First-principles data

Q: What does PBEsol give for Au2TaScCa (space group #119)?
A: The bulk modulus B is 91 GPa.

Task: estimate the PBEsol result for In3Ca (space group #221).
Answer: bulk modulus B 43 GPa

Q: What does r²SCAN give for ordered Sn0.125Ge0.25Si0.625 (space group #156)?
A: The lattice parameter a is 3.958 Å, the unit cell dimension c is 13.17 Å, the density ρ is 3.757 g/cm³ and the mean distance to the closest neighbouring atom is 2.406 Å.

Task: estimate the PBEsol result for ordered InP0.75Sb0.25 (space group #25) (in the In4As3Sb lattice) (remark: without LO-TO splitting).
Answer: highest-frequency Γ mode without LO–TO splitting 286 cm^-1

Task: estimate the PBEsol+DMFT result for RhYF6 (space group #148).
Answer: largest local d moment surviving at long times in the paramagnet 0.000 μ_B and maximum instantaneous local moment of a d shell 0.779 μ_B

Q: What does MS-PBEl give for ordered OsSi0.75Ge0.25 (space group #146)?
A: The mean atomic volume is 13.6 Å³ per atom.

Q: What does GW (G0W0@r²SCAN) give for ditantalum pentoxide (space group #59)?
A: The computed bandgap energy is 3.87 eV.
Measurements on Ta2O5 (phase not stated) find a band gap of 3.9 eV.

Task: estimate the HSE06 result for ordered LaP0.25As0.25Sb0.5 (space group #10) (under uniaxial strain of -1% in the [001] direction).
Answer: near-Fermi-level density of states (DOS, window half-width ≈ 0.2 eV) 0.058 states/eV per atom, ΔE vs. the undeformed cell 0.848 meV atom⁻¹ and applied uniaxial stress (σ > 0 for tension) -0.837 GPa

Q: What does optB88-vdW give for Ni3VSe4 (space group #215)?
A: The formation energy per atom is -0.36 eV/atom.

Task: estimate the PBEsol result for NbAlMg2O6 (space group #225) (remark: doubtful).
Answer: hole effective mass mh* harmonically averaged over directions 1.401 mₑ

Task: estimate the MACE-MPA-0 (machine-learned potential) result for ordered Ga0.75Al0.25P0.25As0.75 (space group #160) (at 2 GPa).
Answer: mean atomic volume 22.3 Å³ per atom

Q: What does PBEsol give for Cd5SnS4Se2 (space group P-3m1)?
A: The bulk modulus B is 75 GPa.

Q: What does HSE06+BSE give for MgSiP2O8 (space group C2/m)?
A: The EB of the lowest-lying direct exciton is 0.936 eV, the lowest optically allowed excitonic transition energy is 6.179 eV and the refractive index at 589 nm including excitonic effects is 1.696.

Task: estimate the PBEsol result for SnCuNi2 (space group #139) (-2% (001) biaxial strain).
Answer: wavenumber of the lowest-lying optical phonon at the Brillouin zone centre (negative if imaginary) 144.1 cm^-1

Task: estimate the PBEsol result for MoNb (space group #35).
Answer: mean atomic volume 16.3 Å³ per atom

Task: estimate the HSE06 result for Au2AgZn (space group P4/mmm).
Answer: near-Fermi-level density of states (DOS, window half-width ≈ 0.2 eV) 0.244 states/eV per atom and mean magnitude of the group velocity on the Fermi surface 11.96 10⁵ m/s